trigonal YbTc2O8 (space group P-3m1)
functional: r²SCAN+rVV10
magnetisation: 0.001 T
spin polarisation at Fermi level: -80 %

orthorhombic VFeIrPt (space group Pmmm)
functional: r2SCAN
magnetisation: 0.37 T
spin polarisation at Fermi level: -75 %

tetragonal Ti2CrCoPt2Al2 (space group P-4m2)
functional: r2SCAN
magnetisation: 0.10 T
spin polarisation at Fermi level: 99 %

monoclinic Ba2CaNpO6 (space group P2_1/c)
functional: r2SCAN
magnetisation: 0.072 T

cubic VFeRu2 (space group Fm-3m)
functional: r2SCAN
magnetisation: 1.03 T
spin polarisation at Fermi level: -25 %

cubic MnNiRhIn (space group F-43m)
functional: r2SCAN
magnetisation: 1.00 T
spin polarisation at Fermi level: 38 %

rhombohedral TlAg2CeBr6 (space group R3)
functional: r²SCAN+U
magnetisation: 0.036 T

orthorhombic LaNiRu (space group Imma)
functional: r2SCAN
magnetisation: 0.034 T
spin polarisation at Fermi level: -13 %